PtIr, (001) thin film, with a thickness of about 8 Å; DFT (LDA); DOS within ~0.2 eV of EF 1.282 states/eV per atom